DFT results

[r2SCAN molecular dynamics] reconstructed amorphous SiO₂ with OH, plus 5.5 HF per nm², recoil ejection of SiF3 from the surface, COM kick to SiF₃ along the outward normal, E_recoil = 23.74 eV, 2 Si-O bonds to slab, group's Si at depth 1.77 Å from topmost atom, A_cell = 1.45 nm², T = 0 K, one run (remark: a learned potential made the glass): SiF₃ displacement along the outward normal at t = 69.27 fs = 3.51 Å, SiF₃ displacement along the outward normal at t = 84.94 fs = 4.01 Å, SiF₃ displacement along the outward normal at t = 101.28 fs = 4.52 Å, SiF₃ displacement along the outward normal at t = 117.78 fs = 5.04 Å